We ran r²SCAN with HSE06 band edges on Be replacing Al in MgAl2SiN4 (space group I-42m) (defect formation energy minimized over growth conditions) (remark: further charges may be stable) and found that its E_f(q = 0, E_F = E_VBM) is 2.60 eV and its E_f(q = -1, E_F = E_VBM) is 3.82 eV.

When Al replacing Mg in magnesium cadmium oxide MgCd7O8 (space group P3m1) (defect formation energy minimized over growth conditions) is calculated with r²SCAN with HSE06 band edges (remark: Its formation energy is below zero at every Fermi level, so either the crystal takes up this defect in bulk, or a competing phase that would limit it isn't listed), the E_f(q = +1, E_F = E_VBM) is -2.36 eV and the E_f(q = 0, E_F = E_VBM) is -0.92 eV.

We ran r²SCAN with HSE06 band edges on a C self-interstitial in rhombohedral aluminium carbide (defect formation energy minimized over growth conditions) and found that its E_f(q = +4, E_F = E_VBM) is 2.18 eV, its E_f(q = +3, E_F = E_VBM) is 2.55 eV, its E_f(q = +2, E_F = E_VBM) is 2.34 eV, its E_f(q = +1, E_F = E_VBM) is 2.68 eV, its E_f(q = 0, E_F = E_VBM) is 3.60 eV and its E_f(q = -1, E_F = E_VBM) is 5.03 eV.

When a missing Ga atom in lanthanum gallium telluride LaGaTe2 (space group P2_1/m) (defect formation energy minimized over growth conditions) is calculated with r²SCAN+rVV10 with HSE06 band edges, the E_f(q = +3, E_F = E_VBM) is 1.29 eV, the E_f(q = 0, E_F = E_VBM) is 1.02 eV and the E_f(q = -1, E_F = E_VBM) is 1.03 eV.

When a Ge-on-Ti antisite in TiGe2O6 (space group C2/c) (defect formation energy minimized over growth conditions) is calculated with r²SCAN with HSE06 band edges (remark: further charges may be stable), the E_f(q = +2, E_F = E_VBM) is -0.44 eV, the E_f(q = +1, E_F = E_VBM) is -0.56 eV and the E_f(q = 0, E_F = E_VBM) is 0.44 eV.

We ran r²SCAN with HSE06 band edges on B vacancy in SrB2S4 (space group P21/c) (site 4e at 0.47 0.58 0.57, in the growth that favours it most) (remark: further charges may be stable) and found that its E_f(q = +1, E_F = E_VBM) is 0.11 eV, its E_f(q = -1, E_F = E_VBM) is 2.48 eV, its E_f(q = -2, E_F = E_VBM) is 4.55 eV and its E_f(q = -3, E_F = E_VBM) is 6.92 eV.

We ran r²SCAN with HSE06 band edges on an interstitial H atom in 9R perovskite barium metasilicate (defect formation energy minimized over growth conditions) and found that its E_f(q = +1, E_F = E_VBM) is -1.14 eV, its E_f(q = 0, E_F = E_VBM) is 2.91 eV and its E_f(q = -1, E_F = E_VBM) is 5.20 eV.

When Cu vacancy in C10H14Cu2I2N4Se2 (space group P21/c) (in equilibrium with the phases into which the crystal would decompose) is calculated with r²SCAN+rVV10 with HSE06 band edges (remark: further charges may be stable), the E_f(q = -1, E_F = E_VBM) is 1.01 eV.

When a missing S atom in CdGa4P4S (space group R3m) (defect formation energy minimized over growth conditions) is calculated with r²SCAN with HSE06 band edges (remark: further charges may be stable), the E_f(q = +2, E_F = E_VBM) is 0.51 eV, the E_f(q = 0, E_F = E_VBM) is 0.79 eV, the E_f(q = -1, E_F = E_VBM) is 2.25 eV and the E_f(q = -2, E_F = E_VBM) is 4.16 eV.

When a missing S atom in 1T-platinum(IV) sulfide (defect formation energy minimized over growth conditions) is calculated with r²SCAN+rVV10 with HSE06 band edges, the E_f(q = 0, E_F = E_VBM) is 1.80 eV, the E_f(q = -1, E_F = E_VBM) is 2.62 eV and the E_f(q = -2, E_F = E_VBM) is 4.41 eV.

When F replacing Se in DyPSe3S (space group P-1) (2i site, fractional coordinates 0.07, 0.04, 0.73, growth regime where this defect forms most readily) is calculated with r²SCAN+rVV10 with HSE06 band edges, the E_f(q = +1, E_F = E_VBM) is 0.58 eV, the E_f(q = 0, E_F = E_VBM) is 1.38 eV and the E_f(q = -1, E_F = E_VBM) is 2.56 eV.

When N on S's site in CsKZrS3 (space group C2/c) (site 8f at 0.22 0.04 0.5, in the growth that favours it most) is calculated with r²SCAN+rVV10 with HSE06 band edges, the E_f(q = +3, E_F = E_VBM) is 0.51 eV, the E_f(q = +2, E_F = E_VBM) is 0.74 eV, the E_f(q = +1, E_F = E_VBM) is 0.99 eV, the E_f(q = 0, E_F = E_VBM) is 1.86 eV and the E_f(q = -1, E_F = E_VBM) is 2.85 eV.